Calculated properties

formula & system & functional & remark & result \\
\hline
clean RuAl(110) surface & Cl atom (in Cl3W; bonded to W; one of 2 alike) of reacted WCl5 (split into Cl3W (on Al and Ru) and 2 × Cl (on Al and Ru)), coverage 1.00 per nm² & PBEsol ΔSCF on r2SCAN+rVV10 geometries & not checked against measurements; other products may be lower & Cl 2p3/2 BE shift (after adding the work function of the surface without adsorbates, reference: Cl attached to H in HCl vapor) -3.78 eV \\
clean CoSi$_2$(111) surface with Si–Co–Si trilayer termination & Cl atom (bonded to In) of intact adsorbed InCl3, coverage 0.91 per nm² & PBEsol ΔSCF on r2SCAN+rVV10 geometries & not checked against measurements; at best metastable, as a reacted form is lower; a charge-transfer final state, so the main line may lie higher & Cl 2p3/2 BE shift (after adding the work function of the surface without adsorbates, reference: Cl attached to In in InCl$_3$ vapor) -2.49 eV \\